First-principles data

Task: estimate the r2SCAN meta-GGA result for KC3ON4H (space group Fdd2).
Answer: ρ_calc 2.08 g/cc, energy relative to the most stable decomposition products 44 meV/atom and cohesive energy 5.27 eV/atom

Task: estimate the HSE06 hybrid DFT result for Sr2LaAl3Sn2O12 (space group I41/acd).
Answer: calculated minimum direct band gap 5.39 eV and calculated electronic band gap E_g with SOC included 5.39 eV

Q: What does r2SCAN meta-GGA give for BaBiO2(NO3) (space group Cm)?
A: The cell volume per atom is 17 A^3/atom.

Q: What does r2SCAN meta-GGA give for the (0001) surface plane of LiCu3Zr2O6 (space group P6_3/mcm, hexagonal)?
A: The surface energy γ is 1.1 J m⁻².

Q: What does r²SCAN+rVV10 give for W2TeS3 (space group P6_3/mmc, hexagonal) (elements: metals)?
A: The lowest energy change on exchanging the positions of two dissimilar atoms is 8.80 eV.

Task: estimate the r2SCAN meta-GGA result for the (310) surface plane of AlIr2O6 (space group Pbcn, orthorhombic).
Answer: surface energy γ 1.4 J m⁻²

Task: estimate the r2SCAN meta-GGA result for SrLa6Al2ThN6 (space group Amm2, orthorhombic).
Answer: total magnetic moment per atom 0.0 μB/atom

Task: estimate the r2SCAN meta-GGA result for Pd6PtAu2Hg9 (space group Cmmm, orthorhombic).
Answer: shear modulus of elasticity 20 GPa and Young's modulus (Y) 56 GPa

Task: estimate the r²SCAN+rVV10 result for Ba2LuHO3 (space group P4/nmm, tetragonal).
Answer: formation energy per atom -2.8 eV/atom

Q: What does HSE06 hybrid DFT give for Ge4TeSe3 (space group P6_3mc, hexagonal)?
A: The calculated bandgap energy is 0.2 eV.

When Ag2WO4 (β) is measured, the optical gap is 2.93 eV (powder, UV-vis diffuse reflectance).
Task: estimate the HSE06 hybrid DFT result for Ag2WO4 (space group Pnnm).
Answer: calculated bandgap energy 2.9 eV

Task: estimate the HSE06+D3 result for Cu3PSe4 (space group I-42m).
Answer: formation energy per atom -0.2 eV/atom

Task: estimate the r²SCANh result for Sr16PdTi7O32 (space group P4/mmm, tetragonal).
Answer: total magnetic moment per atom 0.0 μB/atom

Q: What does r²SCAN+rVV10 give for the (100) surface plane of zinc hexafluorostannate (space group Fm-3m, cubic) (remark: the crystal distorts in a learned potential)?
A: The ionization energy (IE) calculated with a semilocal XC functional is 10.32 eV and the electron affinity (semilocal DFT) is 5.98 eV.

Q: What does r²SCAN+U ΔSCF, scaled to measurement give for KNa2Ba2H5Br2 (space group I4/mmm, tetragonal)?
A: The estimated position of the lowest-energy 4f–5d absorption of trivalent cerium is 3.19 eV.

Q: What does r2SCAN meta-GGA give for SrLaAlGeO6 (space group I-4)?
A: The ρ_calc is 6.40 g/cc and the cohesive energy is 6.07 eV/atom.